DFT results

## NiTeSe5 [P1, triclinic]
r²SCAN+rVV10 results
remark: the magnetic order is undecided
net magnetization: 0.01 Bohr magnetons per atom

## NiMoN2 [P63/mmc, hexagonal], double counting: fixed, bands: r2scan, kelvin: 600
r²SCAN+DMFT at 600 K with a fixed double counting, paramagnetic results
calculated paramagnetic-phase band gap from dynamical mean-field theory: 0.0 eV

## HfMo2O5 [P21/c, monoclinic]
r2SCAN results
heat of formation: -2.50 eV atom⁻¹

## Co2Rh [P-3m1, trigonal], (10-10)-oriented surface
r²SCAN+rVV10 results
surface energy γ: 2.65 J/m²

## TlCuF6 [Fm-3m, cubic]
HSE06 results
calculated direct gap Eg^dir: 2.74 eV

## AgNiFe4F15 [P21/m, monoclinic]
r²SCAN+U results
maximum local moment m_max: 4.07 μB
magnetization: 0.00 T
lowest energy among non-FM spin configurations, referenced to FM: -97.8 meV per magnetic atom

## Y2Pd2O7 [Fd-3m]
r2SCAN results
ε∞ (r2SCAN): 7.91

## LiGaI4 [P21/c, monoclinic]
r²SCAN+rVV10 results
shear modulus μ: 8 GPa
modulus of elasticity: 19 GPa